DFT results

## Ga2At3 in I41/amd, +0.75% biaxial strain in the (110) plane
HSE results
energy relative to the unstrained cell: 0.322 meV/atom
mean in-plane stress, positive in tension: 0.181 GPa

## Cd4 Hg2 S1 Te5 in P3m1
r²SCAN results
remark: without LO-TO splitting
highest zone-center phonon: 261 cm-1

## RbIO3 in R3m
AM05 results
mean electronic relative permittivity: 3.516
long-wavelength refractive index (mean over directions): 1.875
birefringence (extraordinary less ordinary index): -0.141

## ZrNb4VN6 in R3
PET-OMat-S (machine-learned potential) results
lowest optical phonon at the zone centre (negative if imaginary): 181.3 cm⁻¹

## Fr1 H1 Ni1 in Cmcm
r²SCAN results
volume: 24.4 Å³/atom

## Ta2 Ti1 W3 in Cmm2
HISS+SOC results
density of states within about 0.2 eV of the Fermi level: 0.660 states/eV per atom

## ordered Ba<sub>0.5</sub>Ca<sub>0.5</sub>Ag<sub>2</sub>S<sub>2</sub> in C2/m
r²SCAN results
mean distance from Ca to its 6 nearest neighbours: 2.945 Å
mean distance from Ba to its 6 nearest neighbours: 3.062 Å

## Ba1 Mn1 P2 Rh1 in I-4m2
HSE results
formation energy: -0.65 eV/atom